Simulation summary

r2SCAN+rVV10 predicts that the reaction Si-H + H2 → Si-H + H2 of one molecule with one Si-H bond in amorphous Si36N22C28H54 (SiCN:H, [H] = 39 at.%) (at one 1.5 Å bond picked as typical, with the attacked Si bonded to 1 H, 1 N and 2 C, and the leaving H to 1 Si, in the product) (remark: the glass is a bond-switching model) has a separation between the Si under attack and the incoming molecule's attacking H of 1.50 angstrom.